Computed values

gas-phase reaction Ru(iPr-amd)2(CO)2 → Ru(iPr-amd)(CO)2 + iPr-amd, iPr-amd: N,N'-diisopropylacetamidinato; a collision-limit estimate on PBE0-D3(BJ) (remark: not checked against measurements); log10 k$_∞$ (s⁻¹), upper bound, 200 °C -10.1; log10 k$_∞$ (s⁻¹), upper bound, 300 °C -4.3; log10 k$_∞$ (s⁻¹), upper bound, 400 °C -0.2
gas-phase reaction Zr(OMe)3(OEt) → Zr(OMe)2(OEt) + OMe; a collision-limit estimate on ωB97M(2)//PBE0-D3(BJ) (remark: not checked against measurements); log10 k$_∞$ (s⁻¹), upper bound, 200 °C -31.8; log10 k$_∞$ (s⁻¹), upper bound, 300 °C -22.7; log10 k$_∞$ (s⁻¹), upper bound, 400 °C -16.3
gas-phase reaction SeHMe → SeH + Me; a collision-limit estimate on r2SCAN-D4//PBE0-D3(BJ) (remark: not checked against measurements); log10 k$_∞$ (s⁻¹), upper bound, 200 °C -10.3; log10 k$_∞$ (s⁻¹), upper bound, 300 °C -5.6; log10 k$_∞$ (s⁻¹), upper bound, 400 °C -2.2
the gas-phase reaction [ZnCl(OH)]2 → 2 ZnCl(OH); a collision-limit estimate on PBE0-D3(BJ) (remark: not checked against measurements); log10 k$_∞$ (s⁻¹), upper bound, 200 °C 0.0; log10 k$_∞$ (s⁻¹), upper bound, 300 °C 3.2; log10 k$_∞$ (s⁻¹), upper bound, 400 °C 5.5
gas-phase reaction PH2(nPr) → PH2 + nPr; a collision-limit estimate on PBE0-D3(BJ) (remark: not checked against measurements); log10 k$_∞$ (s⁻¹), upper bound, 200 °C -12.2; log10 k$_∞$ (s⁻¹), upper bound, 300 °C -6.7; log10 k$_∞$ (s⁻¹), upper bound, 400 °C -2.9
gas-phase reaction Hf(OMe)4(PMe3) → Hf(OMe)4 + PMe3; a collision-limit estimate on ωB97M-V//PBE0-D3(BJ) (remark: not checked against measurements); log10 k$_∞$ (s⁻¹), upper bound, 200 °C 12.2
gas-phase reaction IrCp(C4H6) → IrCp + butadiene, C4H6: butadiene; a collision-limit estimate on ωB97M-V//PBE0-D3(BJ) (remark: not checked against measurements); log10 k$_∞$ (s⁻¹), upper bound, 200 °C -28.9; log10 k$_∞$ (s⁻¹), upper bound, 300 °C -20.2; log10 k$_∞$ (s⁻¹), upper bound, 400 °C -14.2
the gas-phase reaction BBr3(OMe2) → BBr3 + Me2O; a collision-limit estimate on ωB97M-V//PBE0-D3(BJ) (remark: not checked against measurements); log10 k$_∞$ (s⁻¹), upper bound, 200 °C 11.8; log10 k$_∞$ (s⁻¹), upper bound, 300 °C 12.9
gas-phase reaction Pb(OtBu)4 → Pb(OtBu)3 + OtBu; a collision-limit estimate on ωB97M-V//PBE0-D3(BJ) (remark: not checked against measurements); log10 k$_∞$ (s⁻¹), upper bound, 200 °C -2.4; log10 k$_∞$ (s⁻¹), upper bound, 300 °C 1.7; log10 k$_∞$ (s⁻¹), upper bound, 400 °C 4.6
gas-phase reaction InH2(SMe) → InH2 + SMe; a collision-limit estimate on r2SCAN-D4//PBE0-D3(BJ) (remark: not checked against measurements); log10 k$_∞$ (s⁻¹), upper bound, 200 °C -14.8; log10 k$_∞$ (s⁻¹), upper bound, 300 °C -9.1; log10 k$_∞$ (s⁻¹), upper bound, 400 °C -5.2
gas-phase reaction LaCp2(OiPr) → LaCp2 + OiPr; a collision-limit estimate on CCSD(T)//PBE0-D3(BJ) (remark: not checked against measurements; a large T1 diagnostic); log10 k$_∞$ (s⁻¹), upper bound, 200 °C -36.0; log10 k$_∞$ (s⁻¹), upper bound, 300 °C -26.6; log10 k$_∞$ (s⁻¹), upper bound, 400 °C -19.9
gas-phase reaction CoCp(CO)(OH2) → CoCp(CO) + H2O; a collision-limit estimate on ωB97M-V//PBE0-D3(BJ) (remark: not checked against measurements; a ground state's spin is unsure); log10 k$_∞$ (s⁻¹), upper bound, 200 °C 12.8